Compound	Case	Theory	Remark	Result
reaction Rh(acac)(cod)* + O* → Rh(CH3C(O)CHC(CH2)O)(cod)* + OH* on Rh(111) precovered with 5.1 O per nm²	1.57 nm² cell, acac: acetylacetonate, cod: 1,5-cyclooctadiene	harmonic transition-state theory on optB88-vdW//rev-vdW-DF2	the same calculation in rev-vdW-DF2 missed its lab check on clean surfaces' barriers; may be too fast, as any rise to the separated fragments isn't counted	log10 of the forward rate constant in site⁻¹ s⁻¹ at 200 °C and unit coverages 6.2; log10 of the forward rate constant in site⁻¹ s⁻¹ at 300 °C and unit coverages 7.4; log10 of the forward rate constant in site⁻¹ s⁻¹ at 400 °C and unit coverages 8.2
cleavage of SiHCl3* into SiHCl2* + Cl* on a C54-type TiSi2(111) slab terminated by Si and pre-covered by 10.3 Cl per nm²	1.36 nm² cell	harmonic transition-state theory on r2SCAN+rVV10//rev-vdW-DF2	the same calculation in rev-vdW-DF2 missed its lab check on clean surfaces' barriers; the surface itself rearranges; the layer rearranges into a lower form than its reference; the layer has a lower arrangement that the search missed; counts from the reactant's rearranged layer; the top may be too high, as its layer is in a higher form than the reactant's; may include a further rebuilding of the surface	log10 of the forward rate constant in s⁻¹ at 200 °C -15.7; log10 of the forward rate constant in s⁻¹ at 300 °C -11.0; log10 of the forward rate constant in s⁻¹ at 400 °C -7.7
reaction CH3CH2OH* + Cl* → CH3CH2O* + HCl* on Ru(0001) precovered with 5.9 Cl per nm²	1.02 nm² cell	harmonic transition-state theory on rev-vdW-DF2	this method missed its lab check on clean surfaces' barriers	log10 of the forward rate constant in site⁻¹ s⁻¹ at 200 °C and unit coverages -5.5; log10 of the forward rate constant in site⁻¹ s⁻¹ at 300 °C and unit coverages -2.4; log10 of the forward rate constant in site⁻¹ s⁻¹ at 400 °C and unit coverages -0.2; log10 kb (s⁻¹ per site, unit coverages) at 300 °C 5.9
CH3CH(CH3)OH* → CH3CH(CH2)OH* + H* on Ir(111) already carrying 2.9 × 10¹⁴ CH2CHCH2/cm²	1.03 nm² cell	harmonic transition-state theory on rev-vdW-DF2	this method missed its lab check on clean surfaces' barriers; the layer rearranges into a higher form than its reference, and a lower one may exist; may be too fast, as any rise to the separated fragments isn't counted	log10 of the forward rate constant in s⁻¹ at 200 °C 4.3; log10 of the forward rate constant in s⁻¹ at 300 °C 5.6; log10 of the forward rate constant in s⁻¹ at 400 °C 6.6
reaction Mo(CH2CHCH2)Cp(CO)2* + O* → Mo(CH2CHCH2)Cp(CO)* + CO2* on Mo(110) precovered with 4.6 O per nm²	1.75 nm² cell	harmonic transition-state theory on rev-vdW-DF2	this method missed its lab check on clean surfaces' barriers; the barrier may be too high, as the path starts above the reactants' lowest state; may be too fast, as any rise to the separated fragments isn't counted	log10 of the forward rate constant in site⁻¹ s⁻¹ at 200 °C and unit coverages -14.4; log10 of the forward rate constant in site⁻¹ s⁻¹ at 300 °C and unit coverages -9.6; log10 of the forward rate constant in site⁻¹ s⁻¹ at 400 °C and unit coverages -6.2
splitting of surface-bound CoH(PF3)4 into surface-bound Co(PF3)4 and H on the Co/Si-terminated (100) face of CoSi already carrying 3.8 adsorbed iodine atoms per square nanometer	1.56 nm² cell	harmonic transition-state theory on optB88-vdW//rev-vdW-DF2	the same calculation in rev-vdW-DF2 missed its lab check on clean surfaces' barriers; the search may have missed a lower arrangement of the layer; may be too fast, as any rise to the separated fragments isn't counted	log10 of the forward rate constant in s⁻¹ at 200 °C 5.4; log10 of the forward rate constant in s⁻¹ at 300 °C 6.6; log10 of the forward rate constant in s⁻¹ at 400 °C 7.4